{"compound": "ordered In0.25Al0.75N", "space_group": "P3m1", "system": "+1% (0001) biaxial strain", "method": "DFT-PBEsol", "electron effective mass [m_e]": 0.27}
{"compound": "cubic cesium lead tribromide", "space_group": "Pm-3m", "method": "DFT (r2SCAN)", "electron effective mass [m_e]": 0.23}
{"compound": "Ta2LuYO8", "space_group": "P2", "system": "ε_biax = +2.4% in the (010) plane, all other strains zero", "method": "DFT-PBEsol", "electron effective mass [m_e]": 1.90}
{"compound": "AlInO3", "space_group": "R3", "system": "+2.25% (0001) biaxial strain", "method": "DFT (LDA)", "electron effective mass [m_e]": 0.26}
{"compound": "ordered Sn1.5Ge1.5N4", "space_group": "R-3m", "method": "GLLB-SC", "electron effective mass [m_e]": 0.14}
{"compound": "ordered In0.125Ga0.625Sc0.25N", "space_group": "P-42m", "method": "DFT-PBE", "electron effective mass [m_e]": 0.24}
{"compound": "ordered MoSe0.5Te1.5", "space_group": "P3m1", "method": "rev-vdW-DF2", "electron effective mass [m_e]": 0.51}
{"compound": "Ba2HfPbO6", "space_group": "P4/mmm", "system": "-2.4% uniaxial strain along [001]", "method": "DFT (r2SCAN)", "electron effective mass [m_e]": 0.23}
{"compound": "ordered Sn0.5Ge2.5N4", "space_group": "I-4", "method": "DFT-PBEsol", "electron effective mass [m_e]": 0.18}
{"compound": "2H-tungsten(IV) selenide", "method": "DFT (r2SCAN)", "electron effective mass [m_e]": 0.45}
{"compound": "Li3VO4", "space_group": "Pmn21", "system": "at 3 GPa", "method": "DFT-PBEsol", "remark": "doubtful", "electron effective mass [m_e]": 7.31}
{"compound": "AlSb", "space_group": "F-43m", "system": "+1% uniaxial strain along [111], other dimensions held", "measured": "unstrained AlSb (F-43m): electron mass = 0.39 m_e (300 K)", "method": "DFT-PBEsol", "remark": "doubtful: the k-points may have missed a band edge, or a crossing of bands", "electron effective mass [m_e]": 0.34}
{"compound": "Sn2CO6", "space_group": "C222", "method": "DFT-PBEsol", "electron effective mass [m_e]": 0.41}
{"compound": "YScO3", "space_group": "P63/mmc", "system": "pressure: 9 GPa", "method": "DFT-PBE", "remark": "doubtful", "electron effective mass [m_e]": 0.69}
{"compound": "InScYN3", "space_group": "I4mm", "method": "DFT-PBEsol", "electron effective mass [m_e]": 0.27}
{"compound": "Ag2PbO2 (silver plumbite)", "space_group": "C2/c", "system": "-3% (001) biaxial strain", "method": "DFT (r2SCAN)", "electron effective mass [m_e]": 0.48}
{"compound": "Li8GeO6", "space_group": "R-3", "method": "DFT-PBE", "electron effective mass [m_e]": 0.66}
{"compound": "AlInSe3", "space_group": "R-3", "method": "mBJ", "electron effective mass [m_e]": 0.10}
{"compound": "ordered W0.5Mo0.5SeTe", "space_group": "P-6m2", "system": "uniaxial [1-100] strain of +0.75%", "method": "rVV10", "electron effective mass [m_e]": 0.48}
{"compound": "demicheleite-(I) (BiSI)", "space_group": "Pnma", "system": "-4.5% uniaxial strain along [100]", "method": "r2SCAN+D3(BJ)", "electron effective mass [m_e]": 0.37}
{"compound": "Sn3PbBa2O9", "space_group": "P4/mmm", "system": "pressure: 2.5 GPa", "method": "mBJ", "electron effective mass [m_e]": 0.30}
{"compound": "ordered SrHf0.5Ti0.5O3", "space_group": "Amm2", "system": "ε_biax = +3% in the (001) plane, all other strains zero", "method": "GLLB-SC", "electron effective mass [m_e]": 2.65}
{"compound": "ordered In0.2Ga0.6Al0.2N", "space_group": "R3m", "method": "r2SCAN+rVV10", "electron effective mass [m_e]": 0.15}
{"compound": "Ti2ZrPb3O9", "space_group": "P4/mmm", "method": "DFT (r2SCAN)", "electron effective mass [m_e]": 0.79}
{"compound": "Zr2PbBaO6", "space_group": "Pmm2", "system": "ε_biax = +3% in the (100) plane, all other strains zero", "method": "DFT-PBEsol", "electron effective mass [m_e]": 0.70}
{"compound": "ordered Na0.5Li0.5Ta0.5Nb0.5O3", "space_group": "R3", "method": "PW91", "electron effective mass [m_e]": 1.05}
{"compound": "ordered K0.8Na0.2Cl", "space_group": "C2/m", "system": "+2% (001) biaxial strain", "method": "vdW-DF-cx", "electron effective mass [m_e]": 0.46}
{"compound": "alpha-tellurium(IV) oxide", "space_group": "P41212", "method": "optB88-vdW", "electron effective mass [m_e]": 0.76}
{"compound": "ordered GeS0.5Te0.5", "space_group": "Pm", "system": "+0.8% (100) biaxial strain", "method": "SCAN", "electron effective mass [m_e]": 0.28}
{"compound": "SnGe3O8", "space_group": "Cmmm", "system": "-4.5% uniaxial strain along [001]", "method": "r2SCAN+D3(BJ)", "electron effective mass [m_e]": 0.27}
{"compound": "zinc-blende gallium(III) phosphide", "system": "under uniaxial strain of +2% in the [110] direction, other dimensions fixed", "measured": "GaP (F-43m): electron mass = 0.254 m_e (n-type, cyclotron mass, B along [100], pulsed-field cyclotron resonance)", "method": "DFT (LDA)", "remark": "doubtful", "electron effective mass [m_e]": 0.31}
{"compound": "Li9P2N", "space_group": "R-3m", "method": "GLLB-SC", "electron effective mass [m_e]": 0.44}